Calculated properties

| Crystal | Space group | Case | Method | Remark | Result |
|---|---|---|---|---|---|
| hexagonal Mn₂AsSb | P6̄m2, hexagonal | - | DFT (r2SCAN) | - | density of states within about 0.2 eV of the Fermi energy 0.419 states/eV per atom; mean Fermi velocity ⟨v_F⟩ 5.622 10⁵ m/s; spin polarisation near the Fermi level 9.17 %; maximum atom-resolved spin moment 3.949 Bohr magnetons |
| orthorhombic AlGaSb₂ | Pmn2₁, orthorhombic | - | LAK | doubtful: it includes the strain energy of another functional's geometry | ΔH_f -0.24 eV/atom |
| A15 AuNb₃ | - | - | DFT-PBEsol | - | density of states within about 0.4 eV of the Fermi energy 1.158 states/eV per atom |
| tetragonal NiRu₂B₂ | P4/mbm, tetragonal | Pt_{Ni} center, substituted fraction x = 1/8 | DFT (r2SCAN) | - | substitution energy 0.94 eV |
| trigonal MoSnPtS₆ | P312, trigonal | two-dimensional structure, 1 ML | hybrid DFT (HSE06) | - | computed lowest direct band-gap energy E_dir 0.696 eV |
| monoclinic Zn₈CS₇ | Cm, monoclinic | pair in the close arrangement | hybrid DFT (HSE06) | - | computed largest E_g near the Fermi energy 2.559 eV; computed E_LUMO − E_HOMO 0.000 eV |
| (110)-oriented tetragonal Pd₃MoHf₄ surface | P4/mmm, tetragonal | 11.5-Å-thick slab | r2SCAN+SOC | - | WF 4.08 eV |
| trigonal VCl₃ | P3̄1m, trigonal | - | DFT (r2SCAN) | - | maximum atom-resolved spin moment 1.816 Bohr magnetons |
| BaBiO3 | P-1 | - | DFT-PBEsol | - | optical reflectivity at a wavelength of 589 nm 14.98 %; 589 nm refractive index 2.124; extinction coefficient k at 589 nm 0.484; 193 nm refractive index 2.015; extinction coefficient k at 193 nm 1.223 |
| (010)-oriented orthorhombic Cd₂BeSeTe₂ surface | Imm2, orthorhombic | 8.5-Å-thick slab | HSEsol | - | computed lowest direct band-gap energy E_dir 1.964 eV |
| (112̄0)-oriented hexagonal HfTe surface | P6̄m2, hexagonal | 5.5-Å-thick slab | hybrid DFT (HSE06) | doubtful: it includes the strain energy of another functional's geometry | specific surface energy 0.99 J/m2 |
| hexagonal In₉Ir₂Ba | P6/mmm, hexagonal | Fe_{Ir} center, substituted fraction x = 1/4 | DFT (r2SCAN) | - | substitution energy 1.83 eV |